DFT results

monoclinic KNa2RhF6 (P2_1/c, monoclinic)
functional: HSE06 hybrid DFT
calculated band gap: 4.72 eV

orthorhombic EuInI3 (Cmcm, orthorhombic)
functional: r2SCAN+U
mean spins with what they induce (Eu): 6.96 μB

tetragonal TiCo5Ga2 (I4/mmm, tetragonal)
functional: r2SCAN meta-GGA
resistivity times mean free path along worst axis: 31.8 ×10⁻¹⁶ Ω m²
spin polarisation of current: 72 %

CuAu5 (P4/mmm)
functional: r2SCAN meta-GGA
interband ε2 (0.5 eV): 13
interband ε2 (0.75 eV): 4.6
interband ε2 (1 eV): 2.2
interband ε2 (1.25 eV): 1.2
interband ε2 (1.5 eV): 0.81
interband ε2 (2 eV): 3.9

hexagonal HfPt2Zn3 (P6/mmm, hexagonal)
functional: r2SCAN meta-GGA
formation energy: -0.65 eV per atom

triclinic C8H11N3O6S (P-1, triclinic)
functional: HSE06 hybrid DFT
calculated least direct gap: 4.21 eV
calculated band gap with spin-orbit coupling: 4.21 eV

monoclinic Tl2ZnI4 (P2_1, monoclinic)
functional: r2SCAN+rVV10
mean electron effective mass: 0.76 electron masses

trigonal ScMg3Zn8 (P3m1, trigonal)
functional: r2SCAN meta-GGA
formation energy: -0.23 eV per atom